Simulation summary

formula	symmetry	functional	volume [Å³/atom]
Zn2SnGeS6	R3, #146	r2SCAN+D3(BJ)	20
MgCd3S2Te2	Cm	hybrid DFT (HSE06)	29
MgAl2Se2Te2	C2, #5	DFT (LDA)	28
copper zinc bromide Cu2ZnBr4	I-42m, #121	DFT-PBEsol	25